First-principles data

With HSE06 ΔSCF, we obtain for a Si atom (bonded to 1 H at 1.49 Å and 3 Si at 2.33 to 2.36 Å; 0.6 Å into the Si from the interface) in a stack of nitrided SiO$_2$/Si(001) (remark: atoms' shifts narrowly missed their lab check; one small model of the interface; the frozen core made Si's shifts 12% too large in test molecules) a Si 2p binding energy shift relative to the average inside the Si layer of 0.15 eV.